Computed values

| crystal | space group | case | method | remark | result |
|---|---|---|---|---|---|
| tetragonal Ag1 Hf1 Nb1 | P4/nmm, #129 | (100) face, film 8.5 angstroms in thickness | HSE06 | doubtful: it includes the strain energy of another functional's geometry | surface formation energy 1.9 J/m2 |
| orthorhombic Ba1 In4 Ir1 | Pmma, #51 | substitutional lead on the indium site ($\mathrm{Pb_{In}}$) (next to 2 Ir), 1 in every 16 substituted | mBEEF | doubtful: it includes the strain energy of another functional's geometry | substitutional energy 0.7 eV |
| Fr8Pd4Sb3As | Imm2 | - | r2SCAN | - | ρ$_{calc}$ 6.448 g/cm^3; mean distance to the closest neighbouring atom 3.080 Å; lattice constant a 11.93 Å; lattice constant b 14.48 Å; unit cell dimension c 7.903 Å; average distance from As to its 2 nearest neighbors 2.355 Å |
| tetragonal Al2 Co2 Ir1 Mn2 Pt1 | P-4m2, #115 | - | PBEsol | - | lattice constant a 4.156 Å; unit cell dimension c 5.860 Å |